We ran ωB97M-V/SMD//B3LYP-D4 on the second intermediate along the reaction coordinate for Si–Ge cleavage by OH⁻ in water (SiGe modeled as a Si(GeH3)(SiH3)(OH)-GeH3 cluster) (3 further explicit waters, etchant at 1 mol/L, associative path; at this point: with the bond broken and a new group on the center) and found that its intrinsic atomic orbital charge on the central Si is 1.08 e and its intrinsic atomic orbital charge on the leaving Ge is -0.36 e.
When the second intermediate in the aqueous cleavage of the Si-Ge bond of Si(GeH3)2(OH)-GeH3 (a cluster model of SiGe) by HF with H3O⁺ (3 further explicit waters, etchant at 1 mol/L, its parts already together, associative path; at this point: with the bond broken and a new group on the center) is calculated with ωB97M-V/SMD//B3LYP-D4, the intrinsic atomic orbital charge on the central Si is 1.12 e, the intrinsic atomic orbital charge on the leaving Ge is -0.30 e and the Si-F Wiberg bond order (new bond) is 0.56.
We ran ωB97M-V/SMD//B3LYP-D4 on the third transition state in the aqueous cleavage of the Si-Si bond of Si(OH)3-SiH2SiH3 (a cluster model of silicon) by HF (3 further explicit waters, etchant at 1 mol/L, associative path; at this point: 2 H transfers) and found that its intrinsic atomic orbital charge on the central Si is 1.99 e and its intrinsic atomic orbital charge on the leaving Si is -0.21 e.
When the fifth transition state in the aqueous cleavage of the Si-Si bond of SiF3-SiH2OH (a cluster model of silicon) by HF2⁻ (3 further explicit waters, etchant at 1 mol/L, associative path; at this point: 3 H transfers) is calculated with ωB97M-V/SMD//B3LYP-D4, the intrinsic atomic orbital charge on the central Si is 1.99 e and the intrinsic atomic orbital charge on the leaving Si is 0.34 e.
We ran ωB97M-V/SMD//B3LYP-D4 on the third transition state in the aqueous cleavage of the Si-Ge bond of SiH(GeH3)2-GeH3 (a cluster model of SiGe) by OH⁻ with N(CH3)4⁺ (3 further explicit waters, etchant at 1 mol/L, its parts already together, associative path; at this point: H transfer) and found that its intrinsic atomic orbital charge on the central Si is 0.75 e and its intrinsic atomic orbital charge on the leaving Ge is -0.11 e.
We ran ωB97M-V/SMD//B3LYP-D4 on the second intermediate in the aqueous cleavage of the Si-H bond of Si(SiH3)2(OH)-H (a cluster model of silicon) by water (helped by NH3) (3 further explicit waters, etchant at 1 mol/L, associative path; at this point: with the bond broken and a new group on the center) and found that its intrinsic atomic orbital charge on the central Si is 1.05 e and its intrinsic atomic orbital charge on the leaving H is -0.55 e.
We ran ωB97M-V/SMD//B3LYP-D4 on the second intermediate in the aqueous cleavage of the Si-Si bond of Si(OH)3-Si(GeH3)3 (a cluster model of SiGe) by HF (3 further explicit waters, etchant at 1 mol/L, associative path; at this point: with the bond broken and a new group on the center) and found that its intrinsic atomic orbital charge on the central Si is 2.02 e, its intrinsic atomic orbital charge on the leaving Si is -0.41 e and its Si-F Wiberg bond order (new bond) is 0.63.
We ran ωB97M-V/SMD//B3LYP-D4 on the second intermediate in the aqueous cleavage of the Si-Si bond of Si(OH)3-SiH2F (a cluster model of silicon) by HF (3 further explicit waters, etchant at 1 mol/L, associative path; at this point: with the bond broken and a new group on the center) and found that its intrinsic atomic orbital charge on the central Si is 2.00 e, its intrinsic atomic orbital charge on the leaving Si is 0.28 e and its Si-F Wiberg bond order (new bond) is 0.62.
When the third transition state in the aqueous cleavage of the Si-Si bond of Si(OH)3-SiF3 (a cluster model of silicon) by HF (3 further explicit waters, etchant at 1 mol/L, associative path; at this point: H transfer) is calculated with ωB97M-V/SMD//B3LYP-D4, the intrinsic atomic orbital charge on the central Si is 2.01 e and the intrinsic atomic orbital charge on the leaving Si is 1.30 e.
We ran ωB97M-V/SMD//B3LYP-D4 on the second intermediate in the aqueous cleavage of the Si-Si bond of Si(OH)F-Si on an edge of a ten-atom cage cut from silicon and capped with H, as on a (100) face (a cluster model of silicon) by water (helped by H3PO4) (3 further explicit waters, etchant at 1 mol/L, associative path; at this point: with the bond broken and a new group on the center) and found that its intrinsic atomic orbital charge on the central Si is 1.60 e and its intrinsic atomic orbital charge on the leaving Si is -0.41 e.
We ran ωB97M-V/SMD//B3LYP-D4 on the second TS of H3PO4-promoted hydrolytic Si–Ge bond scission in aqueous SiH3-GeH3 (a molecular model of SiGe) (3 further explicit waters, etchant at 1 mol/L, direct path with no adduct; at this point: 2 H transfers) and found that its intrinsic atomic orbital charge on the central Si is 1.01 e and its intrinsic atomic orbital charge on the leaving Ge is -0.16 e.